| Crystal | Case | Theory | d(Al–Br) for the bond formed by the reaction [angstrom] | Mayer bond index of the Al-Br bond that the reaction creates |
|---|---|---|---|---|
| TS of the ligand exchange TaH2Br3(g) + AlH3(g) → TaH3Br2(g) + AlH2Br(g) | singlet PES, step 1/2 | ωB97X-D3(BJ) | 2.85 | 0.25 |